First-principles data

[DFT-r2SCAN] BaMg2Pt2 [I4/mmm]: mean Bader basin volume (Ba) = 25.4 Å³, mean Bader basin volume (Mg) = 6.9 Å³, mean Bader basin volume (Pt) = 37.3 Å³
[r2SCAN shifted to the HSE06 gap] Rb5SiO5H [C2/m, monoclinic]: refractive index at long wavelengths = 1.61, electronic permittivity = 2.59, refractive index at 589 nm = 1.63, birefringence at long wavelengths = 0.007, birefringence at 589 nm = 0.009, Abbe number = 48
[r2SCAN+U] Fe5Er3O12 [Ia-3d, cubic]: field gradient Vzz (O) = 2.89 ×10²¹ V/m², field gradient's asymmetry (O) = 0.75, quadrupole coupling size (O) = 1.79 MHz, highest NQR line (O) = 0.494 MHz
[DFT-r2SCAN] ThNbC2 [Pnma]: mean Bader basin volume (Th) = 19.3 Å³, mean Bader basin volume (Nb) = 12.6 Å³, mean Bader basin volume (C) = 14.2 Å³
[DFT-r2SCAN] ordered Zr0.75Ti0.25Sb [R3, rhombohedral]: electrons per atom (filled shells, Sb 5p) = 3.5, band centre from the Fermi level (filled shells, Sb 5p) = -3.30 eV
[DFT-r2SCAN] Ir2Sc6O [P21/c, monoclinic]: mean Bader basin volume (Sc) = 12.5 Å³, mean Bader basin volume (Ir) = 37.6 Å³, mean Bader basin volume (O) = 12.6 Å³
[DFT-r2SCAN] MnYSe3 [Pnma, orthorhombic]: elastic constant (C44) = 33.7 GPa, elastic constant (C55) = 32.5 GPa, elastic constant (C66) = 31.5 GPa
[r2SCAN+rVV10] UTl2Br6 [P-1, triclinic]: formation energy = -1.34 eV/atom